Zr2Cd (space group I4/mmm), at the r2SCAN equilibrium geometry
functional: r2SCAN with spin–orbit coupling
average Fermi velocity: 4.56 ×10⁵ m/s

TaReSi (space group P-62m), r2SCAN structure
functional: LAK
average Fermi velocity: 3.07 ×10⁵ m/s

BaIr2P2 (space group I4/mmm), at the r2SCAN equilibrium geometry
functional: r2SCAN
average Fermi velocity: 5.71 ×10⁵ m/s

SrZnSb2 (space group Pnma), crystal structure from r²SCAN, cell edges b, c, a in order of increasing length
functional: PBEsol
remark: without dispersion, so weakly bound layers or chains may lie too far apart; its Fermi surface is small, so slight doping could change this greatly
average Fermi velocity: 5.57 ×10⁵ m/s

Y5Ru2 (space group C2/c), crystal structure from r²SCAN, cell edges b, c, a in order of increasing length
functional: LAK
average Fermi velocity: 2.23 ×10⁵ m/s

Nb3S4 (space group P63/m), at the r2SCAN equilibrium geometry
functional: r2SCAN with spin–orbit coupling
average Fermi velocity: 2.54 ×10⁵ m/s

CrB4 (space group Immm), structure optimized with r2SCAN, axes chosen so that c > b > a
functional: PBEsol
remark: the lattice has imaginary phonons at 295 K in one or more functionals
average Fermi velocity: 4.70 ×10⁵ m/s

LaMg2Ni (space group Cmcm), r2SCAN-optimized geometry with lattice parameters a < c < b
functional: HSE06
average Fermi velocity: 4.78 ×10⁵ m/s

Sr2Rh5B4 (space group Fmmm), structure optimized with r2SCAN, axes chosen so that c > b > a
functional: HSE06
average Fermi velocity: 5.11 ×10⁵ m/s

C11b Zr2Pd, at the r2SCAN equilibrium geometry
functional: HSE06
average Fermi velocity: 6.25 ×10⁵ m/s

C36 NbZn2 (space group P63/mmc), at the r2SCAN equilibrium geometry
functional: r2SCAN
average Fermi velocity: 3.93 ×10⁵ m/s

TiCr2 (space group Fd-3m), at the r2SCAN equilibrium geometry
functional: PBEsol
average Fermi velocity: 4.37 ×10⁵ m/s